{"compound": "LuIn2GaO6", "space_group": "R3", "method": "vdW-DF-cx", "remark": "doubtful: it includes the strain energy of another functional's geometry", "formation energy from the elements [eV/atom]": -2.25}
{"compound": "TaNbN2 (tantalum niobium nitride)", "space_group": "C2", "method": "MACE-MPA-0 (machine-learned potential)", "formation energy from the elements [eV/atom]": -1.09}